Simulation summary

At the DD-r²SCAN level, B at the Si position next to interstitial H (B$_{\mathrm{Si}}$–H$_{\mathrm{i}}$) in β-silicon nitride (net spin 0 μB at charge 0 and 1 μB at charge -1, in a metastable form at charge 0) (remark: a lower electronic state was found; one charge is never the lowest (negative U); one vibration describes it poorly; such values missed their lab check) shows a Huang–Rhys factor S for relaxation in charge state 0 from the geometry of charge state -1 of 17, an accepting-mode phonon energy ħΩ for charge state 0, along the 0/-1 configuration coordinate of 313 meV and an accepting-mode phonon energy ħΩ for charge state -1, along the 0/-1 configuration coordinate of 64 meV.
At the harmonic transition-state theory on optB88-vdW//rev-vdW-DF2 level, the reaction MoO2Cl* → MoO2* + Cl* on Mo(110) (remark: the same calculation in rev-vdW-DF2 missed its lab check on barriers; the saddle is mainly another motion than the bond's breaking) shows a log10 k$_{fwd}$ (s⁻¹) at 200 °C of 10.2, a log10 k$_{fwd}$ (s⁻¹) at 300 °C of 10.6, a log10 k$_{fwd}$ (s⁻¹) at 400 °C of 10.9 and a log10 of the reverse reaction rate per site in s⁻¹ at unit coverages and 300 °C of 7.1.
At the ωB97M-V//ωB97X-D3(BJ) level, gaseous Al(MeCp)Me (name: methyl(methylcyclopentadienyl)aluminium) (remark: not checked against measurements) shows an ionisation energy (vertical) of 5.90 eV, an IP_ad of 4.81 eV, an EA (vertical) of 0.29 eV, an EA_ad (rearranged anion structure) of 1.09 eV and a vertical detachment energy of the rearranged anion of 2.04 eV.
At the harmonic transition-state theory on optB88-vdW//rev-vdW-DF2 level, the CH$_3$C(CH$_2$)N* fragmentation step giving CH$_3$CN* + CH$_2$* on an Cu(111) slab (remark: the same calculation in rev-vdW-DF2 missed its lab check on barriers) shows a log10 k$_{fwd}$ (s⁻¹) at 200 °C of -0.8, a log10 k$_{fwd}$ (s⁻¹) at 300 °C of 1.8, a log10 k$_{fwd}$ (s⁻¹) at 400 °C of 3.6 and a log10 of the reverse reaction rate per site in s⁻¹ at unit coverages and 300 °C of 7.6.
At the r²SCAN + Boltzmann transport with a constant mean free path level, AuPb$_3$ (I-42m) (r2SCAN structure) (remark: not checked against measurements) shows a transverse orbital magnetoresistance ratio averaged over three axes for field times mean free path of 100 T nm of 6.0 %, a transverse orbital magnetoresistance ratio averaged over three axes for field times mean free path of 1000 T nm of 110 %, a longitudinal orbital magnetoresistance Δρ/ρ at Bℓ = 100 T nm, averaged over three axes of 3.3 % and a longitudinal orbital magnetoresistance Δρ/ρ at Bℓ = 1000 T nm, averaged over three axes of 41 %.
According to scalar-relativistic r²SCAN, an isolated pair of neutral Cl and Os atoms (lowest electronic state found, positive if the Os end is positive) has a permanent dipole moment (PDM) at R = 0.3 Å of -2.74 D, a permanent dipole moment (PDM) at R = 0.35 Å of -3.76 D, a permanent dipole moment (PDM) at R = 0.4 Å of -2.75 D, a permanent dipole moment (PDM) at R = 0.45 Å of -2.51 D, a permanent dipole moment (PDM) at R = 0.5 Å of -2.26 D and a permanent dipole moment (PDM) at R = 0.6 Å of 0.28 D.
According to RPBE ΔSCF on r²SCAN+rVV10 geometries, a Cl atom (in Cl4Mo; bonded to Mo, and to Co of the surface; one of 2 alike) of reacted MoCl5 (split into Cl4Mo (on Co) and Cl (on Co)) on uncovered (0001) face of cobalt (coverage 1.19 per nm²) (remark: its lab check passed, but had no case like this; other products may be lower) has a BE(Cl 2p3/2) relative to the Fermi edge with single-line experimental calibration of 198.39 eV.
At the transition-state theory on HSE06-D3(BJ)//r²SCAN+rVV10 level, the etch step I(g) → I (on the site's own Ge), with the surface's Ge-I parted (the first reaction of I• near the Ge-Si back bond of (*Si)GeI3) on Si(111) whose top-layer Si atoms each carry one H (1.15 nm² cell) (remark: this method missed its lab check on barriers; a barrierless path may exist; another bond may react more easily; its electronic state is in doubt; semilocal DFT tends to lower or remove radicals' barriers; without the halogen atom's spin-orbit coupling) shows a log10 of the reaction rate per free site (s⁻¹) from the gas at 1 Torr and 250 °C of 0.1 and a log10 of the reaction rate per free site (s⁻¹) from the gas at 1 Torr and 600 °C of 1.7.
According to HSE06 on r²SCAN geometries, silica (SiO$_2$) (P3$_1$21) (α-quartz structure, in tension along [10-11], other stresses relaxed) (remark: the indices depend on the axes' setting, which may be turned 180° about c from the usual one; on a coarse k-mesh that may miss the band edges) has a band-gap energy at the highest point of the r2SCAN stress–strain curve of 4.11 eV.
At the r²SCAN with half a core hole level, an O atom (neighbours Zn at 1.92 Å (which has 4 O), Zn at 1.97 Å (6 O), In at 2.12 Å (5 O), Ga at 2.17 Å (6 O); 2.95 Å from the defect) at an O vacancy (charge 0; the missing O was bonded to 1 In, 1 Ga and 2 Zn; nearest metals Zn at 1.8 Å, Ga at 2.1 Å, In at 2.5 Å, Zn at 2.6 Å and Zn at 2.9 Å) in amorphous In-Ga-Zn oxide (In:Ga:Zn = 1:1:2) (remark: such values missed their lab check; a learned potential made the glass) shows an O K-edge XANES onset shift (same atom, with defect minus without) of -0.91 eV and an O K-edge NEXAFS centroid shift referenced to the same atom without the defect of -0.06 eV.
At the PBEsol on HSE06 geometries level, the model's 14 O atoms bonded to three Ga and one Al in the β-Ga2O3 in a stack of β-Ga$_2$O$_3$(-201) capped with amorphous Al$_2$O$_3$ (remark: atoms' shifts narrowly missed their lab check; one small model of the interface; the glass has partly ordered) shows a mean initial-state O 1s binding-energy shift (relative to the mean line inside the β-Ga2O3) of -0.13 eV, a lowest initial-state O 1s binding-energy shift (relative to the mean line inside the β-Ga2O3) of -0.49 eV and a highest initial-state O 1s binding-energy shift (relative to the mean line inside the β-Ga2O3) of 0.39 eV.
At the harmonic transition-state theory on r²SCAN+rVV10//rev-vdW-DF2 level, the RuO(CH$_2$CHCHCH$_2$)* fragmentation step giving RuO* + CH$_2$CHCHCH$_2$* on an Ru(10-11) slab (remark: the same calculation in rev-vdW-DF2 missed its lab check on barriers) shows a log10 k$_{fwd}$ (s⁻¹) at 200 °C of 3.8, a log10 k$_{fwd}$ (s⁻¹) at 300 °C of 5.3, a log10 k$_{fwd}$ (s⁻¹) at 400 °C of 6.4 and a log10 of the reverse reaction rate per site in s⁻¹ at unit coverages and 300 °C of 3.8.
At the LAK on r²SCAN geometries level, an O atom (bonded to 1 In, 1 Ga and 1 Zn at 1.84 to 2.12 Å) in amorphous InGaZnO$_4$ with a low mass density of 4.75 g cm⁻³ (defect-free, quenched sample 4) (remark: such values missed their lab check; a learned potential made the glass) shows a ¹⁷O NMR quadrupolar coupling parameter C_Q of 4.01 MHz.
At the r²SCAN+rVV10 level, EtCOOH adsorbed on bare W(110) (coverage 0.88 per nm², intact) shows a shortest bond from adsorbate O to surface W of 2.11 Å, a shortest bond from adsorbate C to surface W of 2.20 Å and a largest Δr(C–O) upon adsorption of 0.246 Å.
According to transition-state theory on HSE06-D3(BJ)//r²SCAN+rVV10, the reaction O-H* + HfCl4 → O-HfCl3* + HCl at a full inhibitor layer of trimethoxy(propyl)silane (bound by Si(nPr)(OMe)3 + H* → SiC5H13O2* + CH4O; 2.0 per nm²), less one molecule per cell, on amorphous TiO2 with 4.1 OH per nm² (1.46 nm² cell, gas at 10 Pa) (remark: not checked against measurements; an unconfirmed saddle; one patch of a glass that a learned potential made; with estimated vibrations) has an Arrhenius activation energy at 250 °C, relative to the adsorbed state of 0.71 eV, a base-10 logarithm of the unimolecular rate constant from the adsorbed state in s⁻¹ at 250 °C of 6.3, a log10 k$_r$ (reverse reaction, k$_r$ in s⁻¹) at 250 °C of 12.1 and a log10 of the reactive sticking probability at 250 °C of 0.0.
According to HSE06, Ti interstitial within a freestanding 2H-WSe$_2$ monolayer (remark: the same atoms are lower as another defect; such sites, shapes and spins missed their lab check) has a net spin magnetic moment (q = +1) of 1 μ_B, a minimum Ti–Se distance for defect charge +1 of 2.36 Å, a Bader net charge on titanium in charge state +1 of 1.40 e, a net spin magnetic moment (q = 0) of 0.0 μ_B, a minimum Ti–Se distance for defect charge 0 of 2.38 Å and a Bader net charge on titanium in charge state 0 of 1.42 e.
At the r²SCAN level, an In atom (neighbours O at 2.11, 2.12, 2.16, 2.19, 2.23 and 2.34 Å; nearest metal Ga at 3.03 Å) in a-In–Ga–Zn–O with cation ratio In:Ga:Zn = 2:2:1 (defect-free, quenched sample 7) (remark: not checked against measurements; a learned potential made the glass) shows an initial-state contribution to the In 1s binding energy shift from the average over In atoms in the defect-free film of -0.18 eV.
According to ωB97M(2)//PBE0-D3(BJ), gaseous CoCl2(NH2Me) has an energy of the broken-symmetry doublet relative to the quartet of 51.2 kJ/mol.
At the PBE0-D3(BJ)//ωB97X-D3(BJ) level, gaseous Mo(PMe3)2 (name: bis(trimethylphosphine)molybdenum) shows a ΔE$_{elec}$(triplet − quintet) of 0.20 eV.
At the scalar-relativistic Hartree-Fock level, a two-atom system of uncharged Rb and Ba in free space (lowest electronic state found, head-on collision, by centre-of-mass energy) (remark: not checked against measurements) shows a closest-approach distance at 1000 eV of 0.704 Å and a closest-approach distance at 3000 eV of 0.4958 Å.
At the r²SCAN+rVV10//rev-vdW-DF2 level, Al(iPr-amd)(C2H5)2 adsorbed on Al-terminated θ-CuAl2(001) (iPr-amd: N,N'-diisopropylacetamidinate) (remark: the same calculation in rev-vdW-DF2 missed its lab check on binding energies) shows an adsorption free energy in the harmonic approximation at 200 °C and 10 Pa of 0.63 eV, an adsorption free energy in the harmonic approximation at 300 °C and 10 Pa of 1.00 eV and an adsorption free energy in the harmonic approximation at 400 °C and 10 Pa of 1.37 eV.
At the rev-vdW-DF2 level, CH3N(CH2)CH3 adsorbed on Ir(111) (remark: this method missed its lab check) shows a reaction energy to form it from the gases CH$_4$, NH$_3$ and H$_2$ of 1.41 eV.
According to optB86b-vdW on r²SCAN geometries, Co at a substitutional site (Co$_{\mathrm{Ta}}$) in tantalum (Ta) (Im-3m) (remark: not checked against measurements) has a solution energy of Co relative to bulk Co of 0.04 eV.
At the PW6B95-D3(BJ)//ωB97X-D3(BJ) level, the gas-phase reaction Mo(cyclo[CH2CHCHCHCHCHCH])(CO)2 + SiH3OH → MoH(cyclo[CH2CHCHCHCHCHCH])(OSiH3)(CO)2 (second reactant: a molecular model of a lone silanol, in its smallest model; surface modeled: silica) (remark: not checked against measurements) shows an enthalpy of activation at 298 K (singlet pathway, from separated reactants) of 3.4 kJ/mol.
According to r²SCAN, tetragonal (P42/nmc) Hf0.5Zr0.5O2 with Si on 6.25% of the cation sites (clamped to the polar phase's (001) plane at 0% biaxial strain, in its own lowest orientation, one quasi-random Hf15Zr15Si2O64 cell) (remark: not checked against measurements; the tetragonal cell is distorted, and is tetragonal only on average) has a mean high-frequency relative permittivity of 4.73.
According to RPBE//r²SCAN+rVV10, the reaction H* + H* → H2(g) (recombinative desorption) at neighbouring atoms of two dimers in one row (Ge-H and Ge-H) on otherwise unpassivated Ge(001)-(2×1) (2.56 nm² cell) (remark: not checked against measurements) has a ΔE$_{rxn}$ (separated products) of 0.47 eV, a reaction energy to the adsorbed products, before desorption of 0.49 eV and a desorption energy of the gaseous product of -0.02 eV.
According to harmonic transition-state theory on r²SCAN+rVV10//rev-vdW-DF2, the reaction CH3NCH2* → CH3NCH* + H* on Al-terminated Al3Ta(110) (remark: the same calculation in rev-vdW-DF2 missed its lab check on barriers; a lower minimum than the products' lies just after the saddle) has a log10 of the reverse reaction rate per site in s⁻¹ at unit coverages and 300 °C of 8.5.
At the r²SCAN level, diffusion of interstitial Mn in tungsten carbide (WC) (P-6m2) shows a QTAIM (Bader) net atomic charge of Mn at the saddle point of 0.16 e, a transition-state manganese magnetic moment of 1.17 μ_B, a relaxation volume at the saddle point of 13.2 Å^3, a shortest Mn–C separation in the transition-state geometry of 1.98 Å and a shortest Mn–W separation in the transition-state geometry of 2.20 Å.
At the HSE06-D3(BJ)//r²SCAN+rVV10 level, the reaction Al* + SiCl4(g) → [1 Si in Al's place, with 1 Cl adsorbed]* + AlCl3(g) at a top Al atom (originally bonded to 3 O) on α-Al$_2$O$_3$ (0001), clean surface (1.37 nm² cell) (remark: not checked against measurements) shows a conversion energy ΔE$_{conv}$ of -1.77 eV.
At the GGA-PBEsol level, Zr on Al's site paired with one Al vacancy in zirconium trialuminide (Al$_3$Zr) (Pm-3m) (remark: not checked against measurements) shows an E$_b$ (Al vacancy and Zr on Al's site, energy released on pairing) of -0.06 eV.
According to harmonic transition-state theory on optB88-vdW//rev-vdW-DF2, the reaction ScCp2Cl* + H* → ScCpCl* + CpH* on Sc/Si-terminated ScSi(010) (axes c < a < b) (remark: the same calculation in rev-vdW-DF2 missed its lab check on barriers; the program warned about an electronic state; the saddle is only one stage's, and another may be higher; DFT didn't follow the whole path) has a log10 of the reverse reaction rate per site in s⁻¹ at unit coverages and 300 °C of 9.7.
According to ωB97M-V/SMD//B3LYP-D4, NH$_3$-assisted water attack on B(OH)$_2$–OSi(OH)$_3$ with B–O bond rupture in the aqueous phase (molecular model of borosilicate glass) (3 further explicit waters, etchant at 1 mol/L, associative path) (remark: this method missed its lab check) has a ΔE$_{el}$(separated reactants → reactant complex) of -55.6 kJ/mol, an E$_{el}$(TS1) − E$_{el}$(separated reactants) for B–O bond formation with H transfer of -27.6 kJ/mol, a ΔE$_{el}$(separated reactants → intermediate adduct) of -76.3 kJ/mol, an electronic energy of the second saddle point (B-O breaking) relative to the separated-reactant asymptote of -37.2 kJ/mol and a relative electronic energy of the product complex (separated reactants set to zero) of -61.4 kJ/mol.